Simulation summary

- Ba3Pd2Sb4 [#12]: r2SCAN+rVV10 absorption cross section per particle volume (C_abs/V) for a small sphere immersed in water, 400 to 700 nm 15 μm²/μm³, absorption cross section per particle volume (C_abs/V) for a small sphere immersed in water, 700 to 1350 nm 4.2 μm²/μm³
- Mg2Ni3In2 [R3m]: r2SCAN mean atoms-in-molecules (AIM) basin volume for Mg 5.9 Å3, mean atoms-in-molecules (AIM) basin volume for Ni 18.4 Å3, mean atoms-in-molecules (AIM) basin volume for In 22.7 Å3
- ZnIBr [Ima2]: r2SCAN+rVV10 magnitude of CQ(I) 654 MHz, highest I NQR frequency 195 MHz, bromine electric field gradient (Vzz) -25.5 ×10²¹ V/m², electric field gradient asymmetry η at the bromine nucleus 0.03, magnitude of CQ(Br) 191 MHz, highest Br NQR frequency 95.4 MHz
- TbMnInBr6 [#163]: r2SCAN+U+rVV10 average Tb Bader charge 2.03 e, average Mn Bader charge 1.36 e, average In Bader charge 0.78 e, average Br Bader charge -0.70 e
- δ-Ni3Sb: r2SCAN antimony electric field gradient (Vzz) -1.23 ×10²¹ V/m², electric field gradient asymmetry η at the antimony nucleus 0.81, magnitude of CQ(Sb) 16.1 MHz, highest Sb NQR frequency 4.40 MHz
- Y2IrPtGa4 [Amm2]: r2SCAN reflectance (λ = 450 nm) 45 %, reflectance (λ = 550 nm) 53 %, reflectance (λ = 633 nm) 55 %, reflectance (λ = 650 nm) 54 %
- Ca2IrZn3 [#194]: r2SCAN nearest-neighbour Zn–Zn distance 2.59 angstrom, nearest-neighbour Ir–Zn distance 2.69 angstrom, nearest-neighbour Ca–Ir distance 3.13 angstrom
- Mn2Pd9Sb [#123]: r2SCAN ωp 3.69 eV, rms electron group velocity at EF 3.48 ×10⁵ m/s, ρλ 15.3 ×10⁻¹⁶ Ω m², lowest Drude plasma frequency 3.56 eV, largest principal plasma frequency 3.76 eV, electrical resistivity times electron mean free path (ρ·λ) for transport along the best axis 15.0 ×10⁻¹⁶ Ω m²
- WMo2Te6 [P3m1]: r2SCAN+rVV10 me* 0.68 m_e
- Ti4AuSnC2 [P-6m2]: r2SCAN mean atoms-in-molecules (AIM) basin volume for Ti 9.6 Å3, mean atoms-in-molecules (AIM) basin volume for Au 24.2 Å3, mean atoms-in-molecules (AIM) basin volume for Sn 25.3 Å3, mean atoms-in-molecules (AIM) basin volume for C 13.5 Å3
- C8H3Cl3N2O2 [#2]: r2SCAN+rVV10 electron occupation of the 2p subshell per carbon atom 2.4, occupied C 2p band centre relative to the VBM -5.62 eV, electron occupation of the 1s subshell per hydrogen atom 0.5, occupied H 1s band centre relative to the VBM -8.04 eV, electron occupation of the 2p subshell per oxygen atom 4.7, occupied O 2p band centre relative to the VBM -4.14 eV
- BaRhIrO6 [#149]: r2SCAN stiffness matrix element C11 207 GPa, stiffness matrix element C12 130 GPa, stiffness matrix element C13 50.8 GPa, stiffness matrix element C33 93.8 GPa, stiffness matrix element C44 30.0 GPa, stiffness matrix element C15 -14.1 GPa